Relaxed structures from a DFT study of B on Ga's site next to Mg on Ga's site in GaN (P63mc)

They can include metastable forms, forms that only their symmetry keeps from distorting, and reference structures, such as a clean host or a free molecule. Many lattices were held, and may come from another functional. Learned potentials proposed many of the starting structures, and made any amorphous part.

A supercell with the defect (1 B, 76 Ga, 1 Mg and 78 N atoms, net moment 1 μB), relaxed in HSE06:
156
Lattice="11.1438 -2.7574 5.1846 -1.592 -8.2721 10.3692 6.3679 -5.5148 -10.3692" pbc="T T T"
N 7.942 -6.433 -8.427
Ga 6.362 -7.365 -7.76
N 4.781 -4.59 -5.863
N 6.367 -7.369 -5.812
N 9.551 -7.343 -5.832
N 12.752 -7.349 -5.822
Ga 9.552 -9.184 -5.187
Ga 4.779 -6.432 -5.192
Ga 7.951 -6.418 -5.211
Ga 11.139 -6.429 -5.186
Ga 6.359 -9.204 -5.139
N 7.952 -6.433 -3.256
N 6.333 -9.227 -3.166
N 9.553 -9.187 -3.242
N 12.736 -9.19 -3.225
N 15.92 -9.192 -3.212
N 4.77 -6.436 -3.245
N 11.134 -6.433 -3.234
N 3.188 -3.689 -3.242
N 6.366 -3.684 -3.239
Ga 7.975 -10.124 -2.579
Ga 11.139 -10.108 -2.587
Ga 14.322 -10.113 -2.58
Ga 6.361 -7.354 -2.572
Ga 9.537 -7.353 -2.597
Ga 12.715 -7.355 -2.584
Ga 15.898 -7.347 -2.631
Ga 4.777 -4.606 -2.592
Ga 7.954 -4.605 -2.585
Ga 4.748 -10.192 -2.512
N 8.035 -10.153 -0.67
N 6.355 -7.321 -0.656
N 11.165 -10.111 -0.636
N 14.334 -10.118 -0.627
N 3.197 -7.387 -0.634
N 9.548 -7.352 -0.643
N 12.732 -7.354 -0.634
N 4.773 -4.595 -0.639
N 7.971 -4.593 -0.63
N 11.133 -4.595 -0.637
N 3.202 -1.86 -0.648
N 4.616 -10.438 -0.525
Ga 14.341 -11.958 0.022
Ga 8.039 -11.915 -0.003
Ga 11.163 -11.948 -0.005
Mg 6.329 -9.275 -0.006
Ga 9.549 -9.198 -0.01
Ga 12.742 -9.195 0.006
Ga 7.934 -6.452 -0.004
Ga 4.797 -6.444 -0.002
Ga 11.132 -6.437 -0.001
Ga 14.328 -6.438 -0.012
Ga 3.189 -3.695 0.002
Ga 6.373 -3.689 0
Ga 1.6 -0.987 0.007
B 4.302 -11.72 0.156
N 4.662 -11.907 1.65
N 7.944 -11.941 1.938
N 9.555 -14.708 1.951
N 11.132 -11.95 1.952
N 14.337 -11.975 1.987
N 3.155 -9.18 1.96
N 6.359 -9.187 2.029
N 9.551 -9.19 1.953
N 12.74 -9.202 1.961
N 1.588 -6.429 1.954
N 4.773 -6.426 1.956
N 7.961 -6.421 1.961
N 11.143 -6.435 1.956
N 3.179 -3.67 1.957
N 6.371 -3.675 1.958
N 9.56 -3.644 1.996
Ga 6.318 -12.84 2.471
Ga 4.771 -10.092 2.543
Ga 9.536 -12.867 2.587
Ga 12.72 -12.864 2.6
Ga 7.942 -10.091 2.591
Ga 11.136 -10.108 2.591
Ga 14.337 -10.123 2.593
Ga 6.368 -7.359 2.593
Ga 9.545 -7.353 2.588
Ga 12.737 -7.36 2.587
Ga 3.187 -7.342 2.589
Ga 1.587 -4.591 2.597
Ga 4.777 -4.593 2.593
Ga 7.967 -4.587 2.602
Ga 11.147 -4.599 2.589
Ga 3.184 -1.831 2.59
Ga 6.374 -1.84 2.59
N 6.327 -12.853 4.454
N 9.528 -12.868 4.539
N 1.589 -10.113 4.544
N 4.765 -10.125 4.513
N 11.138 -10.104 4.548
N 3.196 -7.352 4.541
N 12.737 -7.361 4.545
N 9.549 -7.346 4.547
N 4.783 -4.584 4.548
N 11.144 -4.594 4.546
N 12.689 -12.857 4.552
N 7.963 -10.11 4.551
N 6.379 -7.325 4.559
N 1.587 -4.588 4.553
N 7.999 -4.541 4.562
N 14.497 -15.478 4.678
Ga 12.707 -14.672 5.204
Ga 14.286 -11.972 5.204
Ga 4.767 -11.945 5.177
Ga 7.927 -11.949 5.154
Ga 11.106 -11.937 5.187
Ga 3.187 -9.195 5.171
Ga 6.362 -9.184 5.154
Ga 9.545 -9.185 5.187
Ga 12.741 -9.204 5.183
Ga 1.605 -6.434 5.168
Ga 4.783 -6.425 5.188
Ga 7.971 -6.408 5.189
Ga 11.14 -6.443 5.183
Ga 6.376 -3.672 5.193
Ga 9.601 -3.627 5.22
N 12.707 -14.699 7.144
N 7.94 -11.955 7.116
N 11.122 -11.946 7.141
N 3.191 -9.201 7.129
N 6.363 -9.191 7.123
N 9.546 -9.188 7.143
N 1.613 -6.443 7.111
N 4.783 -6.431 7.142
N 7.964 -6.429 7.145
N 11.141 -6.434 7.137
Ga 0.026 -7.369 7.705
Ga 9.529 -12.866 7.774
Ga 12.715 -12.858 7.783
Ga 1.602 -10.124 7.762
Ga 4.783 -10.116 7.774
Ga 7.95 -10.116 7.763
Ga 11.139 -10.106 7.774
Ga 3.196 -7.361 7.767
Ga 6.373 -7.357 7.777
Ga 9.551 -7.352 7.784
N 0.241 -7.492 9.633
N 4.793 -10.121 9.734
N 7.964 -10.113 9.725
N 11.151 -10.114 9.727
N 3.223 -7.383 9.722
N 6.385 -7.362 9.741
N 9.557 -7.358 9.74
Ga 11.14 -11.959 10.354
Ga 7.957 -11.94 10.388
Ga 3.201 -9.207 10.364
Ga 6.382 -9.199 10.383
Ga 9.556 -9.199 10.356
N 11.15 -11.973 12.305
N 9.574 -9.221 12.311
N 6.393 -9.198 12.355
Ga 8.004 -10.078 13.021
